Compound, Space group, Case, Theory, E_f [eV atom⁻¹]
orthorhombic BaBiO2Br, Cmcm, -, DFT-PBE, -1.9
rhombohedral Pt2Te3, R-3m, spin polarisation off, optB86b-vdW, -0.3